PBEsol gives barium tin telluride (BaSn₂Te₃) (C2/c) a calculated band gap of 0.72 eV.

evGW0@r2SCAN gives a (110)-oriented surface of NaCl-type LiI (film 10.5 angstroms in thickness) a calculated band gap of 6.27 eV. When bulk LiI (Fm-3m) is measured, the band gap is 5.9 eV.

HSE12 predicts that the (100) surface of Ta5Mo (C2/m) (19.6 Å film) has a calculated band gap of 0.00 eV.

N12-SX gives cesium lanthanum sulfide (CsLaS₂) (R-3m) a calculated band gap of 3.43 eV.

BEEF-vdW gives the (100) surface of HfZrTa2Si2 (I4mm) (9.5 Å film) a calculated band gap of 0.00 eV.

HSE06 gives the (100) surface of Al2PAs (Pca21) (3.4 Å film) a calculated band gap of 2.68 eV.

LDA predicts that a (100)-oriented surface of In₂GaTe₂Se (I4mm) (film 8.4 angstroms in thickness) has a calculated band gap of 0.00 eV.

HLE16 gives a (100)-oriented surface of SrCaMgAsSb (Cmc2₁) (film 6.7 angstroms in thickness) a calculated band gap of 0.72 eV.